[r2SCAN+rVV10//rev-vdW-DF2] NH3(ads) → NH2(ads) + H(ads) on Ru(0001) at a CO precoverage of 9.8 nm⁻², supercell area of 1.02 nm² (remark: the same calculation in rev-vdW-DF2 missed its lab check on clean surfaces' barriers; any barrier to entering the layer is left out): energy of the transition state relative to the gas-phase reactant = -0.04 eV
[RPBE//rev-vdW-DF2] reaction Sc(acac)3* → Sc(CH3C(O)CHC(CH2)O)(acac)2* + H* on Al/Sc-terminated Al3Sc(111) precovered with 15.3 Al per nm², 2.03 nm² cell, acac: acetylacetonate (remark: the surface itself rearranges; the layer rearranges into a higher form than its reference, and a lower one may exist): energy of the transition state relative to the gas-phase reactant = 1.92 eV
[optB88-vdW//rev-vdW-DF2] the reaction SiHCl3* → SiHCl2* + Cl* on Si/Ti-terminated Ti5Si3(0001) (remark: the same calculation in rev-vdW-DF2 missed its lab check; the saddle has no imaginary mode on a rigid slab; the program warned about an electronic state; the barrier may be too low, as DFT didn't follow the whole path; it probably has a faster way to split): energy of the transition state relative to the gas-phase reactant = -2.56 eV
[rev-vdW-DF2] the reaction CH3OH* → CH2OH* + H* on Rh(211) precovered with 2.8 CH2CHCH2 per nm², 1.07 nm² cell (remark: this method missed its lab check on clean surfaces' barriers; any barrier to entering the layer is left out): energy of the transition state relative to the gas-phase reactant = 0.10 eV
[RPBE//rev-vdW-DF2] *CH3CH2OH → *CH3CH2O + *H on Mo(110) predosed with oxygen to 10.7 atoms nm⁻², supercell area of 1.12 nm² (remark: the layer has a lower arrangement that the search missed; any barrier to entering the layer is left out): energy of the transition state relative to the gas-phase reactant = 0.60 eV
[r2SCAN+rVV10//rev-vdW-DF2] WOF4* → WOF3* + F* step on Si-terminated t-WSi2(112) at a N(CH3)2 precoverage of 3.2 nm⁻², supercell area of 1.24 nm² (remark: the same calculation in rev-vdW-DF2 missed its lab check on clean surfaces' barriers; any barrier to entering the layer is left out; DFT didn't follow the whole path): energy of the transition state relative to the gas-phase reactant = -0.36 eV
[RPBE//rev-vdW-DF2] reaction SiH3N(CH3)2* → N(CH3)2* + SiH3* on Ni-terminated δ-Ni2Si(100) (axes b < a < c) precovered with 5.7 CO per nm², supercell area of 1.05 nm² (remark: the layer rearranges into a higher form than its reference, and a lower one may exist; only an estimate, as no saddle converged): energy of the transition state relative to the gas-phase reactant = 1.12 eV, energy of the transition state less that on the clean surface, both relative to the gas = 1.22 eV
[r2SCAN+rVV10//rev-vdW-DF2] SiH3Cl* → SiH3* + Cl* step on CsCl-type RuSi(110) with Ru/Si termination and 16.5 Ru atoms nm⁻² of precoverage, supercell area of 0.97 nm² (remark: the same calculation in rev-vdW-DF2 missed its lab check on clean surfaces' barriers; the surface itself rearranges; may include the slab's own magnetism; the program warned about an electronic state; only an estimate, as no saddle converged; a reactant or product has no intact minimum): energy of the transition state relative to the gas-phase reactant = -0.27 eV
[r2SCAN+rVV10//rev-vdW-DF2] decomposition of SiH2I2* to SiHI2* + H* over silicon-terminated Mo3Si(110) with preadsorbed iodine (5.9 atoms/nm²), supercell area of 1.35 nm² (remark: the same calculation in rev-vdW-DF2 missed its lab check on clean surfaces' barriers; the layer rearranges into a higher form than its reference, and a lower one may exist; any barrier to entering the layer is left out): energy of the transition state relative to the gas-phase reactant = 0.71 eV
[RPBE//rev-vdW-DF2] reaction Co(tmeda)Cl2* → Co(CH3N(CH3)CH2CHN(CH3)CH3)Cl2* + H* on Si-terminated CoSi2(111) precovered with 6.1 I per nm², 1.49 nm² cell, tmeda: tetramethylethylenediamine (remark: the barrier may be too high, as the path starts above the reactants' lowest state; the layer rearranges into a higher form than its reference, and a lower one may exist; the search may have missed a lower arrangement of the layer): energy of the transition state relative to the gas-phase reactant = 4.54 eV
[rev-vdW-DF2] Ti(CH3)Cl3* dissociation to Ti(CH2)Cl3* + H* over Cl-precovered (10.3 nm⁻²), Si-terminated C54-TiSi2(111), supercell area of 1.36 nm² (remark: this method missed its lab check on clean surfaces' barriers; the layer has a lower arrangement that the search missed; the surface itself rearranges; counts from the reactant's rearranged layer; the top may be too high, as its layer is in a higher form than the reactant's; may include a further rebuilding of the surface): energy of the transition state relative to the gas-phase reactant = 1.45 eV
[optB88-vdW//rev-vdW-DF2] Ir(acac)3* -> Ir(CH3C(O)CC(CH3)O)(acac)2* + H* on Ir(111), C2H5 precoverage 3.1 per nm², 1.61 nm² cell, acac: acetylacetonate (remark: the same calculation in rev-vdW-DF2 missed its lab check on clean surfaces' barriers; the barrier may be too high, as the path starts above the reactants' lowest state; any barrier to entering the layer is left out): energy of the transition state relative to the gas-phase reactant = -0.65 eV
[optB88-vdW//rev-vdW-DF2] decomposition of AlCl3* to AlCl2* + Cl* over aluminum-terminated RuAl(100) with preadsorbed fluorine (13.0 atoms/nm²), supercell area of 1.07 nm² (remark: the same calculation in rev-vdW-DF2 missed its lab check on clean surfaces' barriers; the barrier may be too high, as the path starts above the reactants' lowest state; the saddle has no imaginary mode on a rigid slab; the surface itself rearranges; the layer rearranges into a higher form than its reference, and a lower one may exist; any barrier to entering the layer is left out): energy of the transition state relative to the gas-phase reactant = -1.24 eV
[rev-vdW-DF2] AlI* dissociation to Al* + I* on P-precovered (7.9 nm⁻²) Al/Rh-terminated RhAl(110), supercell area of 1.01 nm² (remark: this method missed its lab check on clean surfaces' barriers; the layer has a lower arrangement that the search missed; the surface itself rearranges; counts from the reactant's rearranged layer; the search may have missed a lower arrangement of the layer): energy of the transition state relative to the gas-phase reactant = -0.94 eV, energy of the transition state less that on the clean surface, both relative to the gas = 1.72 eV
[r2SCAN+rVV10//rev-vdW-DF2] surface reaction Co(CH2CHCH2)(CO)3* → Co(CH2CHCH)(CO)3* + H* on CoSi (100), Co/Si-terminated, carrying 15.4 H per nm² beforehand, supercell area of 1.56 nm² (remark: the same calculation in rev-vdW-DF2 missed its lab check on clean surfaces' barriers; the slab's lower magnetic state isn't used): energy of the transition state relative to the gas-phase reactant = -0.29 eV, energy of the transition state less that on the clean surface, both relative to the gas = 1.46 eV
[RPBE//rev-vdW-DF2] reaction NiCp(NO)* → Ni(NO)* + (Cp)* on Ni/Si-terminated NiSi(111) precovered with 2.6 Si per nm², supercell area of 1.16 nm² (remark: the path may rise further; only an estimate, as no saddle converged): energy of the transition state relative to the gas-phase reactant = 0.71 eV
[optB88-vdW//rev-vdW-DF2] reaction Cu(Me-amd)* → Cu* + Me-amd* on Al-terminated θ-CuAl2(001) precovered with 16.4 H per nm², 1.46 nm² cell, Me-amd: N,N'-dimethylacetamidinate (remark: the same calculation in rev-vdW-DF2 missed its lab check on clean surfaces' barriers; the saddle has no imaginary mode on a rigid slab; the surface itself rearranges; the layer rearranges into a higher form than its reference, and a lower one may exist; the search may have missed a lower arrangement of the layer; may include a further rebuilding of the surface): energy of the transition state relative to the gas-phase reactant = -4.08 eV
[RPBE//rev-vdW-DF2] reaction AlH3(N(CH3)3)* → AlH2(N(CH3)3)* + H* on Al-terminated Al3Ti(110) precovered with 7.1 Br per nm², supercell area of 1.4 nm² (remark: the layer has a lower arrangement that the search missed; the surface itself rearranges; the layer rearranges into a higher form than its reference, and a lower one may exist; the search may have missed a lower arrangement of the layer; may include a further rebuilding of the surface): energy of the transition state relative to the gas-phase reactant = 0.72 eV
[RPBE//rev-vdW-DF2] SiH2I2* → SiH2I* + I* on Si-terminated IrSi(011) (b < a < c) with 5.1 F nm⁻² preadsorbed, supercell area of 1.57 nm² (remark: any barrier to entering the layer is left out): energy of the transition state relative to the gas-phase reactant = 1.37 eV
[optB88-vdW//rev-vdW-DF2] reaction Mo(N(CH3)2)4* → Mo(CH3NCH2)(N(CH3)2)3* + H* on Si-terminated tetragonal MoSi2(112) precovered with 4.8 I per nm², supercell area of 1.65 nm² (remark: the same calculation in rev-vdW-DF2 missed its lab check on clean surfaces' barriers; the layer rearranges into a higher form than its reference, and a lower one may exist; any barrier to entering the layer is left out): energy of the transition state relative to the gas-phase reactant = -0.54 eV